DFT results

compound, symmetry, method, remark, K0 [GPa]
CaCrMoO₆, No. 8, PET-OMat-S (machine-learned potential), -, 37
Sr₂Pd₄ZnSi₃, No. 115, HSE06, -, 98
Ti₄Nb₂Ni₉, No. 8, PET-OMat-S (machine-learned potential), -, 168
LaNiCuAl2, P4/nmm, SevenNet-0 (machine-learned potential), -, 87
Ag2In2Te3Se, C2, PBEsol, -, 46
InSbSSe2, P3m1, PET-OMat-S+D3(BJ) (machine-learned potential), -, 39
Cs₃RbF₈, No. 71, PBEsol, -, 22
Nb₂VC₂, No. 12, PET-MAD-S 1.6 (machine-learned potential), -, 225
Nb₂RuAl₃, No. 194, PBEsol, -, 178
PtCuAl6, Pmmm, HSE06, -, 108
CaNbBi₂O₈, No. 65, PBEsol, -, 139
WNi4, C2/m, r²SCAN, -, 220
Sc₆IrAs₂, No. 189, PET-MAD-S 1.6 (machine-learned potential), -, 83
zinc-blende beryllium polonide, -, PBEsol, -, 52
Zr₃Ti₃CoSeS, No. 174, PBEsol, -, 150
Sr₄Sb₂O, No. 107, MACE-MPA-0 (machine-learned potential), doubtful, 41
Mg2La4HgSn, Pmmm, PBEsol, -, 45
Al₄P₂AsSb, No. 156, PBEsol, -, 72
YBiO₂I₂, No. 99, MACE-MPA-0+D3(BJ) (machine-learned potential), -, 37
La₄Se₃S, No. 221, PET-OMat-S (machine-learned potential), -, 67
CdHgSSe, P3m1, PET-OMat-S (machine-learned potential), -, 46
SrRh2Zn, R-3m, PET-MAD-S 1.6 (machine-learned potential), -, 76
MgV₂Cl₆, No. 12, MACE-MPA-0+D3(BJ) (machine-learned potential), not the ground state, 26
lithium aluminum disulfide (LiAlS₂), No. 160, r²SCAN, -, 65
Ag₂SnTiS₄, No. 31, PET-OMat-S (machine-learned potential), -, 38
Ni₈Te, No. 139, SevenNet-0 (machine-learned potential), -, 191
MgLaNi₂As₂, No. 164, SevenNet-l3i5 (machine-learned potential), -, 94
ZrIrGe, No. 62, HSE06, -, 205
LuSc₃C₃, No. 9, PBEsol, -, 117
LuSc₅IrO₁₂, No. 1, MACE-MPA-0+D3(BJ) (machine-learned potential), -, 163
HgZnCd₂S₄, No. 38, Stillinger-Weber (force field), -, 66
Bi₂Sb₄Se₉, No. 2, PET-OMat-S+D3(BJ) (machine-learned potential), -, 37